HSE gives Al in place of Ge or Si at the interface of Si0.5Ge0.5 on Si(111) (1.95×10¹⁴ per cm²) (remark: the alloy is an ordered stand-in) an energy relative to the main interface site (in place of Si, in the interior of Si) of 0.34 eV, an energy relative to the main interface site (in place of Si, in the second atomic layer of Si0.5Ge0.5) of 0.00 eV and an energy relative to the main interface site (in place of Si, in the interior of Si0.5Ge0.5) of -0.03 eV. r²SCAN gives N in place of Si at the interface of SiO2 on Si(001), model with a dimer (1.69×10¹⁴ per cm²) (remark: another sort of site lies lower; energies inside the oxide are probably several eV too high; a lone dopant may differ; an idealized interface; this method failed its lab check) an energy relative to the main interface site (as an interstitial, in the interface) of -0.67 eV, an energy relative to the main interface site (in place of O, in the interface) of -0.65 eV, an energy relative to the main interface site (in place of O, in the interior of SiO2) of 0.29 eV and an energy relative to the main interface site (in place of Si, in the interior of SiO2) of 12.54 eV. r²SCAN gives Mg_Ga at the Pd(001)/GaAs(001) interface (1.56·10¹⁴ at./cm²) (remark: an idealized interface; this method failed its lab check on Si and Ge) an energy relative to the main interface site (in place of Ga, in the interior of GaAs) of 0.51 eV, an energy relative to the main interface site (in place of Ga, in the seventh atomic layer of GaAs) of 0.39 eV, an energy relative to the main interface site (in place of Ga, in the third atomic layer of GaAs) of 0.00 eV and an energy relative to the main interface site (in place of Ga, in the first atomic layer of GaAs) of 0.36 eV. HSE predicts that SiO2 layer on 4H-SiC(0001) with Si replaced by B at the interface (1.74·10¹⁴ at./cm²) (remark: energies inside the insulator are largely the cost of charging the slab; an idealized interface; this method failed its lab check) has an energy relative to the main interface site (in place of Si, in the interior of 4H-SiC) of 0.53 eV and an energy relative to the main interface site (in place of Si, in the first atomic layer of 4H-SiC) of 0.00 eV. HSE predicts that C in place of Ge or Si at the interface of Ge on Si(001) (1.69×10¹⁴ per cm²) has an energy relative to the main interface site (in place of Si, in the interior of Si) of 0.04 eV, an energy relative to the main interface site (in place of Si, in the third atomic layer of Si) of 0.01 eV, an energy relative to the main interface site (in place of Si, in the second atomic layer of Si) of 0.00 eV and an energy relative to the main interface site (in place of Ge, in the interior of Ge) of 0.39 eV. HSE predicts that Ga replacing Si at the interface between Si(001) and SiO2, abrupt interface structure (1.69·10¹⁴ at./cm²) (remark: a nearly equal site gives another shift; energies inside the insulator are largely the cost of charging the slab; an idealized interface; this method failed its lab check) has an energy relative to the main interface site (in place of Si, in the interior of Si) of 0.10 eV, an energy relative to the main interface site (in place of Si, in the third atomic layer of Si) of 0.00 eV and an energy relative to the main interface site (in place of Si, in the second atomic layer of Si) of 0.01 eV. r²SCAN predicts that substitutional As on the Si site at the Ti5Si3(0001)/Si(111) interface (1.95·10¹⁴ at./cm²) (remark: another sort of site lies lower; the contact is strongly strained; an idealized interface; this method failed its lab check) has an energy relative to the main interface site (in place of Si, in the interior of Si) of 1.25 eV, an energy relative to the main interface site (in place of Si, in the sixth atomic layer of Si) of 1.11 eV, an energy relative to the main interface site (in place of Si, in the third atomic layer of Si) of 0.61 eV, an energy relative to the main interface site (in place of Si, in the second atomic layer of Si) of 0.25 eV, an energy relative to the main interface site (in place of Si, in the first atomic layer of Si) of 0.48 eV and an energy relative to the main interface site (in place of Si, in the first atomic layer of Ti5Si3) of 0.31 eV. HSE gives substitutional Sb on the Ge site at the TiGe2(010)/Ge(001) interface (1.24·10¹⁴ at./cm²) (remark: the contact is strongly strained; an idealized interface; the same calculation in r2SCAN failed its lab check) an energy relative to the main interface site (in place of Ge, in the interior of Ge) of 1.15 eV, an energy relative to the main interface site (in place of Ge, in the third atomic layer of Ge) of 0.40 eV, an energy relative to the main interface site (in place of Ge, in the first atomic layer of Ge) of 0.00 eV, an energy relative to the main interface site (in place of Ge, in the second atomic layer of TiGe2) of 0.02 eV and an energy relative to the main interface site (in place of Ge, in the interior of TiGe2) of 0.38 eV. r²SCAN gives hydrogen interstitial at the WSi2(110)/Si(001) interface (1.12·10¹⁴ at./cm²) (remark: an idealized interface; this method failed its lab check) an energy relative to the main interface site (as an interstitial, in the interior of Si) of 1.93 eV, an energy relative to the main interface site (as an interstitial, in the interface) of 0.00 eV and an energy relative to the main interface site (as an interstitial, in the interior of WSi2) of 1.62 eV. r²SCAN gives B_Si substitutional defect at the Si(111)/C49-TiSi2(131) interface (1.3·10¹⁴ at./cm²) (remark: another sort of site lies lower; an idealized interface; this method failed its lab check) an energy relative to the main interface site (in place of Si, in the interior of Si) of 0.60 eV, an energy relative to the main interface site (in place of Si, in the sixth atomic layer of Si) of 0.52 eV, an energy relative to the main interface site (in place of Si, in the third atomic layer of Si) of 0.37 eV, an energy relative to the main interface site (in place of Si, in the first atomic layer of Si) of 0.46 eV, an energy relative to the main interface site (as an interstitial, in the interface) of -0.24 eV and an energy relative to the main interface site (in place of Si, in the second atomic layer of C49-TiSi2) of 0.00 eV. r²SCAN gives substitutional Ga on the Si site at the TiSi(001)/Si(111) interface (1.95·10¹⁴ at./cm²) (remark: the contact is strongly strained; an idealized interface; this method failed its lab check) an energy relative to the main interface site (in place of Si, in the interior of Si) of 0.86 eV, an energy relative to the main interface site (in place of Si, in the sixth atomic layer of Si) of 0.77 eV, an energy relative to the main interface site (in place of Si, in the third atomic layer of Si) of 0.44 eV, an energy relative to the main interface site (in place of Si, in the second atomic layer of Si) of 0.00 eV, an energy relative to the main interface site (in place of Si, in the first atomic layer of Si) of 0.20 eV and an energy relative to the main interface site (in place of Si, in the second atomic layer of TiSi) of 0.26 eV. HSE predicts that substitutional Ge on the Si site at the WSi2(110)/Si(001) interface (1.12·10¹⁴ at./cm²) (remark: an idealized interface; the same calculation in r2SCAN failed its lab check) has an energy relative to the main interface site (in place of Si, in the interior of Si) of 0.12 eV, an energy relative to the main interface site (in place of Si, in the third atomic layer of Si) of 0.09 eV, an energy relative to the main interface site (in place of Si, in the first atomic layer of Si) of 0.00 eV and an energy relative to the main interface site (in place of Si, in the interior of WSi2) of 0.83 eV. HSE gives Bi in place of Si at the interface of MoSi2(001) on Si(110) (1.59×10¹⁴ per cm²) (remark: the contact is strongly strained; an idealized interface; the same calculation in r2SCAN failed its lab check) an energy relative to the main interface site (in place of Si, in the interior of Si) of 1.15 eV, an energy relative to the main interface site (in place of Si, in the second atomic layer of Si) of 0.19 eV, an energy relative to the main interface site (in place of Si, in the first atomic layer of Si) of 0.00 eV and an energy relative to the main interface site (in place of Si, in the interior of MoSi2) of 2.80 eV. HSE predicts that interstitial Ni at the SiO2/Si(001) interface, model with a dimer (1.69·10¹⁴ at./cm²) (remark: another sort of site lies lower; energies inside the oxide are probably several eV too high; an idealized interface; this method failed its lab check) has an energy relative to the main interface site (as an interstitial, in the interior of Si) of 0.21 eV, an energy relative to the main interface site (as an interstitial, in the interface) of 0.00 eV, an energy relative to the main interface site (in place of O, in the interface) of -0.18 eV and an energy relative to the main interface site (as an interstitial, in the interior of SiO2) of 2.74 eV. HSE predicts that S incorporated on Ge or Si sites at the boundary between the Si0.75Ge0.25 layer and the underlying Si(001) (1.69·10¹⁴ at./cm²) (remark: the alloy is an ordered stand-in) has an energy relative to the main interface site (in place of Si, in the interior of Si) of 0.07 eV, an energy relative to the main interface site (in place of Si, in the first atomic layer of Si0.75Ge0.25) of 0.05 eV, an energy relative to the main interface site (in place of Ge, in the second atomic layer of Si0.75Ge0.25) of 0.00 eV and an energy relative to the main interface site (in place of Ge, in the interior of Si0.75Ge0.25) of -0.01 eV. r²SCAN gives P in place of Si at the interface of SiO2 on Si(111), abrupt model (1.95×10¹⁴ per cm²) (remark: energies inside the oxide are probably several eV too high; an idealized interface; this method failed its lab check) an energy relative to the main interface site (in place of O, in the interior of SiO2) of 1.66 eV. r²SCAN gives chlorine interstitial at the MoSi2(001)/Si(110) interface (1.59·10¹⁴ at./cm²) (remark: another sort of site lies lower; the contact is strongly strained; a lone dopant may differ; an idealized interface; this method failed its lab check) an energy relative to the main interface site (as an interstitial, in the interior of Si) of 2.12 eV, an energy relative to the main interface site (as an interstitial, in the interface) of 0.00 eV, an energy relative to the main interface site (in place of Si, in the interior of MoSi2) of 3.51 eV and an energy relative to the main interface site (as an interstitial, in the interior of MoSi2) of 6.79 eV. r²SCAN predicts that Co in place of Ti at the interface of C54-TiSi2(010) on Si(001) (1.35×10¹⁴ per cm²) (remark: another sort of site lies lower; the contact is strongly strained; an idealized interface; this method failed its lab check) has an energy relative to the main interface site (in place of Ti, in the first atomic layer of C54-TiSi2) of 0.00 eV, an energy relative to the main interface site (in place of Si, in the first atomic layer of Si) of -1.22 eV, an energy relative to the main interface site (in place of Ti, in the second atomic layer of C54-TiSi2) of 0.09 eV, an energy relative to the main interface site (in place of Ti, in the third atomic layer of C54-TiSi2) of 0.70 eV, an energy relative to the main interface site (in place of Ti, in the interior of C54-TiSi2) of 1.16 eV and an energy relative to the main interface site (as an interstitial, in the interior of C54-TiSi2) of 0.58 eV. HSE gives Sb impurity on a mixed (Ge,Si) site at the interface between CoSi2(001) and Si0.5Ge0.5(001) (1.62·10¹⁴ at./cm²) (remark: a nearly equal site gives another shift; the contact is strongly strained; an idealized interface; the same calculation in r2SCAN failed its lab check) an energy relative to the main interface site (in place of Ge, in the interior of Si0.5Ge0.5) of 0.66 eV, an energy relative to the main interface site (in place of Si, in the third atomic layer of Si0.5Ge0.5) of 0.24 eV, an energy relative to the main interface site (in place of Ge, in the first atomic layer of Si0.5Ge0.5) of 0.00 eV, an energy relative to the main interface site (in place of Si, in the first atomic layer of CoSi2) of 0.04 eV and an energy relative to the main interface site (in place of Si, in the interior of CoSi2) of 0.54 eV. r²SCAN gives Al-for-Si substitution at the TiSi2(311)/Si(111) interface, TiSi2 in the C54 phase (1.3·10¹⁴ at./cm²) (remark: the contact is strongly strained; an idealized interface; this method failed its lab check) an energy relative to the main interface site (in place of Si, in the interior of Si) of 1.41 eV, an energy relative to the main interface site (in place of Si, in the sixth atomic layer of Si) of 1.27 eV, an energy relative to the main interface site (in place of Si, in the third atomic layer of Si) of 0.76 eV, an energy relative to the main interface site (in place of Si, in the second atomic layer of Si) of 0.17 eV, an energy relative to the main interface site (in place of Si, in the first atomic layer of Si) of 0.00 eV and an energy relative to the main interface site (in place of Si, in the first atomic layer of C54-TiSi2) of 0.25 eV. HSE predicts that CoSi2(110) contact to Si(110) with tin substituted for silicon at the interface (1.59·10¹⁴ at./cm²) (remark: the contact is strongly strained; an idealized interface; the same calculation in r2SCAN failed its lab check) has an energy relative to the main interface site (in place of Si, in the interior of Si) of 0.20 eV, an energy relative to the main interface site (in place of Si, in the third atomic layer of Si) of 0.15 eV, an energy relative to the main interface site (in place of Si, in the second atomic layer of Si) of 0.12 eV, an energy relative to the main interface site (in place of Si, in the first atomic layer of Si) of 0.00 eV and an energy relative to the main interface site (in place of Si, in the interior of CoSi2) of 1.06 eV. HSE predicts that Zr in place of Ti at the interface of C54-TiSi2(311) on Si(111) (1.3×10¹⁴ per cm²) (remark: the contact is strongly strained; an idealized interface; the same calculation in r2SCAN failed its lab check) has an energy relative to the main interface site (in place of Ti, in the first atomic layer of C54-TiSi2) of -0.01 eV and an energy relative to the main interface site (in place of Ti, in the interior of C54-TiSi2) of 0.19 eV. HSE predicts that Be_Ga at the Pt(001)/GaAs(001) interface (1.56·10¹⁴ at./cm²) (remark: a nearly equal site gives another shift; a lone dopant may differ; an idealized interface; the same calculation in r2SCAN failed its lab check on Si and Ge) has an energy relative to the main interface site (in place of Ga, in the interior of GaAs) of 0.57 eV, an energy relative to the main interface site (in place of Ga, in the third atomic layer of GaAs) of 0.04 eV and an energy relative to the main interface site (in place of Ga, in the first atomic layer of GaAs) of 0.00 eV. HSE gives CoSi2/Si(001) contact with the sevenfold interface structure and Ge dopant atoms on interfacial Si sites (1.69·10¹⁴ at./cm²) (remark: the contact is strongly strained; an idealized interface; the same calculation in r2SCAN failed its lab check) an energy relative to the main interface site (in place of Si, in the interior of Si) of 0.03 eV, an energy relative to the main interface site (in place of Si, in the third atomic layer of Si) of 0.00 eV and an energy relative to the main interface site (in place of Si, in the interior of CoSi2) of 0.62 eV. r²SCAN predicts that Pt2Si(001) contact to Si(001) with phosphorus substituted for silicon at the interface (1.69·10¹⁴ at./cm²) (remark: the contact is strongly strained; an idealized interface; this method failed its lab check) has an energy relative to the main interface site (in place of Si, in the interior of Pt2Si) of 1.04 eV. r²SCAN gives Bi_Si substitutional defect at the Si(001)/C49-TiSi2(010) interface (1.69·10¹⁴ at./cm²) (remark: the contact is strongly strained; a lone dopant may differ; an idealized interface; this method failed its lab check) an energy relative to the main interface site (in place of Si, in the interior of C49-TiSi2) of 3.10 eV. r²SCAN predicts that Sb in place of Si at the interface of TiSi(001) on Si(111) (1.95×10¹⁴ per cm²) (remark: the contact is strongly strained; an idealized interface; this method failed its lab check) has an energy relative to the main interface site (in place of Si, in the interior of Si) of 0.96 eV, an energy relative to the main interface site (in place of Si, in the sixth atomic layer of Si) of 0.91 eV, an energy relative to the main interface site (in place of Si, in the third atomic layer of Si) of 0.70 eV, an energy relative to the main interface site (in place of Si, in the second atomic layer of Si) of 0.39 eV, an energy relative to the main interface site (in place of Si, in the first atomic layer of Si) of 0.00 eV and an energy relative to the main interface site (in place of Si, in the first atomic layer of TiSi) of 0.26 eV. r²SCAN gives As in place of Si at the interface of TaSi2(10-10) on Si(001) (1.12×10¹⁴ per cm²) (remark: the contact is strongly strained; an idealized interface; this method failed its lab check) an energy relative to the main interface site (in place of Si, in the interior of TaSi2) of 1.01 eV. r²SCAN predicts that S in place of N at the interface of Al0.25Ga0.75N on GaN(0001) (2.85×10¹⁴ per cm²) has an energy relative to the main interface site (in place of N, in the interior of GaN) of -0.01 eV, an energy relative to the main interface site (in place of N, in the sixth atomic layer of GaN) of 0.00 eV, an energy relative to the main interface site (in place of N, in the fourth atomic layer of GaN) of 0.00 eV, an energy relative to the main interface site (in place of N, in the second atomic layer of GaN) of 0.04 eV, an energy relative to the main interface site (in place of N, in the first atomic layer of Al0.25Ga0.75N) of 0.03 eV and an energy relative to the main interface site (in place of N, in the interior of Al0.25Ga0.75N) of 0.17 eV. r²SCAN gives an interfacial Te_Ge or Te_Si defect in the Ge/Si(110) heterostructure (1.59·10¹⁴ at./cm²) an energy relative to the main interface site (in place of Ge, in the second atomic layer of Ge) of 0.00 eV and an energy relative to the main interface site (in place of Ge, in the interior of Ge) of -0.04 eV. HSE predicts that As on the shared Ge/Si sublattice at the interface of Ti5Si3(0001) with Si0.5Ge0.5(111) (1.88·10¹⁴ at./cm²) (remark: another sort of site lies lower; the contact is strongly strained; an idealized interface; the same calculation in r2SCAN failed its lab check) has an energy relative to the main interface site (in place of Ge, in the interior of Si0.5Ge0.5) of 1.45 eV, an energy relative to the main interface site (in place of Ge, in the third atomic layer of Si0.5Ge0.5) of 0.71 eV, an energy relative to the main interface site (in place of Si, in the second atomic layer of Ti5Si3) of 0.00 eV and an energy relative to the main interface site (in place of Si, in the interior of Ti5Si3) of 0.25 eV. r²SCAN predicts that an interfacial Be_Ge or Be_Si defect in the Ge/Si(110) heterostructure (1.59·10¹⁴ at./cm²) has an energy relative to the main interface site (in place of Ge, in the interior of Ge) of -0.17 eV.